First-principles data

SCAN run on MgPd5As (space group P4/mmm) finished: mean density of states in a window of roughly ±0.2 eV centred on E_F = 0.352 states/eV per atom
mBEEF run on Ta2TiNb3 (space group R-3m, no. 166) finished: mean density of states in a window of roughly ±0.2 eV centred on E_F = 1.023 states/eV per atom
GGA-PBEsol run on Ba2TaSnO6 (space group P4/mmm, no. 123), at 12 gigapascals finished: mean density of states in a window of roughly ±0.2 eV centred on E_F = 0.287 states/eV per atom
r²SCAN run on ZrAs (space group R3m, no. 160) finished: mean density of states in a window of roughly ±0.2 eV centred on E_F = 0.251 states/eV per atom, avg. Fermi velocity v_F = 3.281 10⁵ m/s, isotropically averaged Drude plasma energy = 1.710 eV, intraband plasma energy for polarisation parallel to the basal plane = 1.853 eV, c-axis Drude plasma frequency = 1.381 eV, (ρλ)_avg over directions = 55.17 10⁻¹⁶ Ω m²
mBEEF run on Mo4V2C3 (space group P31m) finished: mean density of states in a window of roughly ±0.2 eV centred on E_F = 0.472 states/eV per atom
r²SCAN run on TaRu5Si4 (space group P4/mmm, no. 123), (110)-plane biaxial strain: -0.75% finished: mean density of states in a window of roughly ±0.2 eV centred on E_F = 0.339 states/eV per atom, mean in-plane normal stress in the tension-positive convention = -3.066 GPa
OFR2 run on Zr2NbCo2 (space group Immm, no. 71), (001)-plane biaxial strain: +3.6% finished: mean density of states in a window of roughly ±0.2 eV centred on E_F = 0.886 states/eV per atom
BEEF-vdW run on Sn2S3Te (space group Pm) finished: mean density of states in a window of roughly ±0.2 eV centred on E_F = 0.134 states/eV per atom
GAM run on CuAuSn (space group R-3m, no. 166), keeping the CuInSn lattice finished: mean density of states in a window of roughly ±0.2 eV centred on E_F = 0.412 states/eV per atom
LDA+SOC run on Ru3Al2Si (space group P4/mmm, no. 123) finished: mean density of states in a window of roughly ±0.2 eV centred on E_F = 0.595 states/eV per atom
HSE run on LaRh3Al2 (space group P6/mmm, no. 191) finished: mean density of states in a window of roughly ±0.2 eV centred on E_F = 0.433 states/eV per atom, Voigt–Reuss–Hill shear modulus = 78.53 GPa, modulus of elasticity (Hill average) = 200.3 GPa, elastic constant C11 = 254.9 GPa, elastic constant C12 = 73.57 GPa, elastic constant C13 = 105.5 GPa
r2SCAN+D3(BJ)-ATM run on Sc2SnN (space group R-3m) finished: mean density of states in a window of roughly ±0.2 eV centred on E_F = 0.281 states/eV per atom, avg. Fermi velocity v_F = 5.889 10⁵ m/s
SG4 run on MgPt6Cu (space group Fm-3m, no. 225) (remark: doubtful) finished: mean density of states in a window of roughly ±0.2 eV centred on E_F = 0.809 states/eV per atom
GGA-PBEsol run on SrIr2B2 (space group Fddd, no. 70) finished: mean density of states in a window of roughly ±0.2 eV centred on E_F = 0.173 states/eV per atom
BLYP+SOC run on Pb2ZnSnTe4 (space group P4mm, no. 99) finished: mean density of states in a window of roughly ±0.2 eV centred on E_F = 0.200 states/eV per atom
r2SCAN+SOC run on ε-TaN (space group P-62m, no. 189), at 4 gigapascals finished: mean density of states in a window of roughly ±0.2 eV centred on E_F = 0.086 states/eV per atom